Calculated properties

According to DFT-PBEsol, Cu2MgBaP2 (P-3m1) (+1% biaxial strain in the (11-20) plane) has a volume of 18.4 Å³ per atom.
At the DFT (LDA) level, RbIn2 (Imma) shows a volume of 31.2 Å³ per atom.